Computed values

According to TASK, As on Ga's site with added H near the interface of Al2O3 on cation-terminated In0.5Ga0.5As(001) (3.1 Å into the In0.5Ga0.5As from interface 1, its upper cation-terminated (001) face against Al2O3) (remark: one site in one model; a metastable level in HSE06; its depth differs with its charge; the same calculation in HSE06 missed its lab check) has a (0/-1) charge transition level above the VBM of In0.5Ga0.5As of 0.73 eV.